With DFT (PBEsol), we obtain for Ta6CrOsRu4 (Immm) (at 3 GPa) a density of states within about 0.4 eV of the Fermi energy of 0.865 states/eV per atom.